| crystal | space group | theory | result |
|---|---|---|---|
| K2C2O4·H2O | No. 15 | r2SCAN meta-GGA | effective electron mass in the b direction 4.8 mₑ; effective mass m_n* for electrons 6° away from [101] 4.9 mₑ; effective mass m_n* for electrons 4° away from [10−1] 11 mₑ |
| Ag1 Bi1 O5 V1 | No. 2 | r2SCAN meta-GGA | electron m* at 3° relative to the a axis 5.2 mₑ; electron effective mass m_e* (7° off the b-axis) 32 mₑ |
| Gd1 O6 Sb1 Sr2 | No. 14 | r2SCAN meta-GGA | effective electron mass in the b direction 0.45 mₑ; electron m* at 2° relative to the a axis 0.47 mₑ; electron effective mass at 2° from c* 0.54 mₑ |
| S6 Tb3 Y1 | No. 148 | r2SCAN+rVV10 | effective mass of electrons in the (001) plane 2.5 mₑ; electron effective mass along the c axis 0.92 mₑ |
| Pb1 Ra1 Se2 | No. 25 | r2SCAN+rVV10 | electron effective mass along the c axis 0.25 mₑ; electron effective mass along a 0.32 mₑ; effective electron mass in the b direction 0.92 mₑ |
| Rb3Sm3ZrSe8 | R-3m | r2SCAN+rVV10 | effective mass of electrons in the (001) plane 0.53 mₑ; electron effective mass along the c axis 1.8 mₑ |
| Cs2VSe3 | Cmcm | r2SCAN+rVV10 | electron effective mass along the c axis 1.1 mₑ; effective electron mass in the b direction 4.6 mₑ; electron effective mass along a 6.1 mₑ |
| Au1 Br6 Tl1 | No. 2 | r2SCAN+rVV10 | effective mass m_n* for electrons 5° away from [01−1] 0.41 mₑ; effective mass m_n* for electrons 7° away from [111] 1.5 mₑ; conduction-band effective mass 22° off the bc-plane normal 9.0 mₑ |
| As2 Mg1 O8 Zn2 | No. 14 | r2SCAN meta-GGA | electron effective mass along a 0.37 mₑ; m_e* (⊥ ab) 0.41 mₑ; effective electron mass in the b direction 0.41 mₑ |
| Br4 F2 K2 Nb1 | No. 12 | r2SCAN+rVV10 | effective electron mass in the b direction 6.5 mₑ; electron effective mass along a 11 mₑ |
| ordered Sr0.5Ca0.5Te | No. 123 | r2SCAN+rVV10 | effective mass of electrons in the (001) plane 0.37 mₑ; electron effective mass along the c axis 0.36 mₑ |
| Ba2 S6 U1 | No. 137 | r2SCAN+rVV10 | effective mass of electrons in the (001) plane 4.1 mₑ; electron effective mass along the c axis 33 mₑ |
| C22H30O6S2 | No. 2 | r2SCAN+rVV10 | electron effective mass m_e* (7° off the b-axis) 7.8 mₑ; conduction-band effective mass 5° off the bc-plane normal 23 mₑ; electron effective mass at 8° from c* 45 mₑ |
| ZnCoCm2O6 | No. 148 | r2SCAN+U | effective mass of electrons in the (001) plane 1.8 mₑ; electron effective mass along the c axis 2.7 mₑ |
| TlCaBiO4 | Imma | r2SCAN meta-GGA | electron effective mass along a 0.61 mₑ; effective electron mass in the b direction 1.1 mₑ; electron effective mass along the c axis 1.1 mₑ |
| Cu1 F8 H2 Sr1 | No. 2 | r2SCAN meta-GGA | effective mass m_n* for electrons 5° away from [10−1] 11 mₑ |